DFT results

Task: estimate the DFT (PBEsol) result for Ti3AuN (Pm-3m) ((001)-plane biaxial strain: +1%).
Answer: lowest zone-centre optic mode frequency (negative when imaginary) 130.4 1/cm

Q: What does r2SCAN meta-GGA give for Ti3TaNb2W3Al3 (Imm2)?
A: The a is 4.526 angstrom, the b is 13.57 angstrom, the c lattice constant is 6.404 angstrom, the D_calc is 9.648 g cm⁻³, the average distance from each atom to its closest neighbor is 2.768 angstrom and the smallest first-neighbour distance of tantalum is 2.769 angstrom.